Zn2HfSiO6 [R3, No. 146]; MACE-MPA-0 (machine-learned potential); elastic modulus C44: 10.18 GPa; Poisson's ratio from the Hill-averaged bulk and shear moduli: 0.396
HfC (hafnium carbide) [P6_3mc, No. 186]; PET-MAD-S 1.6 (machine-learned potential) (remark: doubtful: the cell is unstable against strain in DFT); elastic modulus C44: 106.2 GPa